DFT results

Li2YScC2 [R3m, no. 160], temperature: 300
functional: HSE
lattice thermal conductivity along c at 300 K by the Boltzmann equation in HSE06: 16.59 W/(m K)
rise in the lattice thermal conductivity in HSE06 at 300 K with one isotope of each element: 1.0 %

alpha-aluminum fluoride [R-3c, no. 167], temperature: 300
functional: HSE
lattice thermal conductivity along c at 300 K by the Boltzmann equation in HSE06: 19.62 W/(m K)
measured: AlF3 (phase not stated): thermal conductivity = 0.31 W/(m K) (cross-plane, 0.194-0.544 um film on sapphire)

SrCu2O2 [I41/amd, no. 141], temperature: 300
functional: HSE
lattice thermal conductivity along c at 300 K by the Boltzmann equation in HSE06: 2.57 W/(m K)

Ca2Sn3O8 [R-3m, no. 166], temperature: 300
functional: HSE
lattice thermal conductivity along c at 300 K by the Boltzmann equation in HSE06: 9.54 W/(m K)

KGa4AlSnP6 [P3m1], temperature: 300
functional: HSE
lattice thermal conductivity along c at 300 K by the Boltzmann equation in HSE06: 2.28 W/(m K)

MgBe2O3 [Imm2, no. 44], temperature: 300
functional: HSE
lattice thermal conductivity along c at 300 K by the Boltzmann equation in HSE06: 39.31 W/(m K)

MgNi3O7 [R-3, no. 148], temperature: 300
functional: HSE
lattice thermal conductivity along c at 300 K by the Boltzmann equation in HSE06: 10.39 W/(m K)

MgCdZn2Se4 [I-42m], temperature: 300
functional: HSE
lattice thermal conductivity along c at 300 K by the Boltzmann equation in HSE06: 7.70 W/(m K)